First-principles data

CuAlSiSe₄ in I-4 by AM05 → average electron effective mass 0.21 m_0
YAlIn₂N₄ in P-42m by PBEsol → average electron effective mass 0.18 m_0
ordered Ba₀.₂₅Sr₀.₅Ca₀.₂₅Se₀.₇₅S₀.₂₅ in Pm by PBEsol (remark: doubtful) → average electron effective mass 0.39 m_0
AgBO₂ in I-42d by HSE06 → average electron effective mass 0.48 m_0
LiAg2BiCl6 in R3 by r2SCAN → average electron effective mass 0.90 m_0
CaCdZnO3 in P21/m by r2SCAN → average electron effective mass 0.26 m_0
ordered Ga₁.₅Al₀.₅PBi in Amm2 by TASK (remark: doubtful: the gap is so narrow that the bands may be inverted) → average electron effective mass 0.03 m_0
Ca₆SnO₈ in Fm-3m by r²SCAN+D3(BJ) → average electron effective mass 0.41 m_0
NaIn₃P₂Se₂ in P-4m2 by PBEsol → average electron effective mass 0.09 m_0
Sr2SF2 in P-3m1 by AM05 → average electron effective mass 0.47 m_0
InAl₂P₂N in Imm2 by PBEsol → average electron effective mass 0.16 m_0
K₂NaNbO₄ in I-4 by MGGAC → average electron effective mass 0.65 m_0
NaTl₂AlF₆ in Fm-3m by PBEsol → average electron effective mass 0.46 m_0
CdHg₂BeS₄ in Cm by r2SCAN → average electron effective mass 0.15 m_0
Rb₂KTlBr₄ in P2/m by PBEsol → average electron effective mass 0.55 m_0
Sc₂Se₃ in P2₁/m by SCAN+rVV10 (remark: doubtful) → average electron effective mass 0.78 m_0